First-principles data

MoO2(acac)2 adsorbed on Mo(110) precovered with 5.7 CH3 per nm², 1.75 nm² cell, acac: acetylacetonate | optB88-vdW//rev-vdW-DF2 (remark: the same calculation in rev-vdW-DF2 missed its lab check on clean surfaces; an adsorbed state may be short-lived) | change in adsorption energy from the clean surface (positive if weaker): 1.80 eV
first intermediate in the aqueous cleavage of the Si-N bond of SiF2-NH in the ring SiF2NH(SiH2NH)3 (a cluster model of silicon nitride) by HF2⁻, 3 further explicit waters, etchant at 1 mol/L, associative path; at this point: adduct | B3LYP-D4/C-PCM | Si-N distance (bond to the leaving group): 1.727 Å
bixbyite yttrium(III) oxide, hafnium–calcium defect pair ($\mathrm{Hf_{Y}}$–$\mathrm{Ca_{Y}}$), charge -1, spin 1/2, on the Y site with 6 O at a mean 2.28 Å and the Y site with 6 O at a mean 2.28 Å, about C1 symmetry, nucleus: Y with 6 O at 2.27 to 2.35 Å, with the most spin | HSE (remark: hardly checked against measurements for such a metal; the orbital term is left out, and may be large; the isotropic part lacks core polarization) | principal ⁸⁹Y hyperfine value (smallest in size): -43.2 MHz | principal ⁸⁹Y hyperfine value (middle in size): -43.6 MHz | principal ⁸⁹Y hyperfine value (largest in size): -49.6 MHz
gaseous ReOCl, name: chlorooxorhenium | binary-encounter-Bethe (BEB) theory on G0W0 levels//ωB97X-D3(BJ) (remark: not checked against measurements) | electron-impact ionization rate coefficient (Maxwellian electrons, kT = 2 eV): 4.1e-16 m³/s | electron-impact ionization rate coefficient (Maxwellian electrons, kT = 3 eV): 2.9e-15 m³/s | electron-impact ionization rate coefficient (Maxwellian electrons, kT = 5 eV): 1.7e-14 m³/s | electron-impact ionization rate coefficient (Maxwellian electrons, kT = 10 eV): 7.9e-14 m³/s
second transition state in the aqueous cleavage of the Si-Si bond of SiF3-Si(GeH3)3 (a cluster model of SiGe) by OH⁻, 3 further explicit waters, etchant at 1 mol/L, associative path; at this point: Si-O forms | B3LYP-D4/C-PCM | Si-Si distance (bond to the leaving group): 2.389 Å | magnitude of the imaginary frequency: 67 cm-1 | Si-O distance (forming bond): 2.296 Å | angle between the forming bond and the bond to the leaving group: 81 degrees
gas-phase abstraction Cu(Me-amd) + OH → Cu(CH$_3$NC(CH$_2$)NCH$_3$) + H$_2$O, Me-amd: N,N'-dimethylacetamidinate | ωB97X-D3(BJ) | activation entropy at 298 K and 1 bar (from separated reactants, doublet path): -172.4 J/(mol K) | zero-point contribution to the activation enthalpy (from separated reactants, doublet path): -0.8 kJ/mol
(101) surface of α-cristobalite SiO$_2$ with 4.9 Q³ silanols/nm², band of the rock of CH3 bonded to N (the 3rd highest in wavenumber of 4 such; 2 modes per cell) at the reacting site after the step Hf-O-H* + SiH(NMe2)3 → Hf-O-SiH(NMe2)2* + HNMe2 (earlier: HfCl4 binds at O-H and loses Cl as HCl, then H2O replaces the grafted group's Cl with OH, releasing HCl (three times)), 1.6 nm² supercell | r2SCAN+rVV10 (remark: such values missed their lab check in r2SCAN+rVV10; the product may have lower forms) | harmonic wavenumber of the band's lowest mode: 1166 cm-1 | harmonic wavenumber of the band's highest mode: 1176 cm-1
antipolar orthorhombic (Pbca) Hf0.5Zr0.5O2 with Ba on 3.12% of the cation sites and compensating vacancies on 1.56% of the O sites, clamped to the polar phase's (111) plane at 0% biaxial strain, in its own lowest orientation, one quasi-random Zr16Hf15BaO63 cell | DFT-LDA (remark: not checked against measurements) | energy relative to the polar Pca21 film: -14.6 meV per formula unit
monoclinic gallia, tin–nitrogen defect pair ($\mathrm{Sn_{Ga}}$–$\mathrm{N_{O}}$), charge +1, spin 1/2, on the Ga site with 6 O at a mean 2.00 Å and the O site with 3 Ga at a mean 1.87 Å, about Cs symmetry, nucleus: Sn with 5 O at 2.03 to 2.11 Å and 1 N at 2.05 Å, part of the defect, 2.05 Å from the atom with the most spin | r2SCAN on HSE06 geometries (remark: the isotropic part lacks core polarization) | isotropic ¹¹⁹Sn hyperfine coupling a: 368 MHz | axial ¹¹⁹Sn hyperfine coupling b (A∥ = a + 2b): 10.9 MHz
the reaction AlH3(N(CH3)3)* → AlH2(N(CH3)3)* + H* on Al-terminated RuAl(100) precovered with 2.5 Me-amd per nm², 1.61 nm² cell, Me-amd: N,N'-dimethylacetamidinate | RPBE//rev-vdW-DF2 (remark: any barrier to entering the layer is left out) | energy of the transition state relative to the gas-phase reactant: 0.95 eV
wurtzite AlN in P63mc, B on Al's site next to Ca on Al's site, charge 0, spin 1/2, about Cs symmetry, nucleus: Ca with 4 N at 2.19 to 2.26 Å, part of the defect, 3.0 Å from the atom with the most spin | DD-PBE0 on HSE06 geometries (remark: the isotropic part lacks core polarization) | isotropic ⁴³Ca hyperfine coupling a: 0.52 MHz | axial ⁴³Ca hyperfine coupling b (A∥ = a + 2b): -0.24 MHz
(0001) surface of β-Si$_3$N$_4$ bearing 6.0 NH$_2$ and 6.0 NH per square nanometer, band of the rock of CH2 bonded to two C (mixed with the rock of CH3 bonded to C; one mode per cell) at the reacting site after the step N-H* + Ru(EtCp)(dmpd) → N-Ru(EtCp)* + Hdmpd (dmpd = 2,4-dimethylpentadienyl), 1.5 nm² supercell | r2SCAN+rVV10 (remark: not checked against measurements; the product may have lower forms) | infrared intensity (per cell, field normal to the surface): 4.0 km/mol